Computed values

[r²SCAN, of the electrons alone, at long wavelengths] Ca₂TiO₄ (P4₂/ncm): refractive index = 2.135, birefringence Δn = 0.054
[r²SCAN, of the electrons alone, at long wavelengths] Hg₂(CN₂)Cl₂ (P2₁/c): refractive index = 2.041, birefringence Δn = 0.268
[r²SCAN, of the electrons alone, at long wavelengths] MgIn2Se4 (I-4): refractive index = 2.419, birefringence Δn = 0.053
[r²SCAN, of the electrons alone, at long wavelengths] Na₂SrGeO₄ (Cmc2₁): refractive index = 1.716, birefringence Δn = 0.025
[r²SCAN, of the electrons alone] Tl₂SrCl₄ (I4/mmm): refractive index = 1.927, birefringence Δn = 0.084
[r²SCAN, of the electrons alone] α-OsP₄: refractive index = 3.882, birefringence Δn = 0.171
[r²SCAN, of the electrons alone, at long wavelengths] ZrRhSb (F-43m): refractive index = 3.887, birefringence Δn = 0.000
[r²SCAN, of the electrons alone, at long wavelengths] V2O5 (P4/n): refractive index = 2.318, birefringence Δn = 0.511; vs expt.: V2O5 (Pmmn): refractive index 2.42
[r²SCAN, of the electrons alone, at long wavelengths] KSrSb (P4/nmm): refractive index = 2.682, birefringence Δn = 0.144
[r²SCAN, of the electrons alone, at long wavelengths] NiSbAs (Cc): refractive index = 5.177, birefringence Δn = 0.326
[r²SCAN, of the electrons alone, at long wavelengths] NaYS2 (R-3m): refractive index = 2.177, birefringence Δn = 0.255
[r²SCAN, of the electrons alone, at long wavelengths] Na2CaZrF8 (I-4): refractive index = 1.470, birefringence Δn = 0.017
[r²SCAN, of the electrons alone, at long wavelengths] LiAgBr2 (Pmn21): refractive index = 1.806, birefringence Δn = 0.010
[r²SCAN, of the electrons alone] RhAsS (Pca2₁): refractive index = 4.043, birefringence Δn = 0.046
[r²SCAN, of the electrons alone, at long wavelengths] CsLaF₄ (P4/mmm): refractive index = 1.532, birefringence Δn = 0.016
[r²SCAN, of the electrons alone, at long wavelengths] wolframite-type ScTaO4 (P2/c): refractive index = 2.160, birefringence Δn = 0.099
[r²SCAN, of the electrons alone, at long wavelengths] tetragonal NaTaO3 (P4/mbm): refractive index = 2.175, birefringence Δn = 0.002
[r²SCAN, of the electrons alone, at long wavelengths] LaTa₂O₅N (P4/mmm): refractive index = 2.410, birefringence Δn = 0.115
[r²SCAN, of the electrons alone, at long wavelengths] CsLuS₂ (P3̄m1): refractive index = 2.161, birefringence Δn = 0.101
[HSE06+D3, of the electrons alone, at long wavelengths] LiCd₂BrCl₄ (R3m): refractive index = 1.783, birefringence Δn = 0.129
[r²SCAN, of the electrons alone, at long wavelengths] K₂Lu₂SnO₆ (Cmcm): refractive index = 1.795, birefringence Δn = 0.228
[r²SCAN, of the electrons alone, at long wavelengths] LiSbS2 (C2/c): refractive index = 3.054, birefringence Δn = 0.612
[r²SCAN, of the electrons alone, at long wavelengths] TlReO4 (I41/a): refractive index = 1.886, birefringence Δn = 0.025
[r²SCAN, of the electrons alone, at long wavelengths] Rb₂ZrSnTe₄ (C2/c): refractive index = 2.708, birefringence Δn = 0.814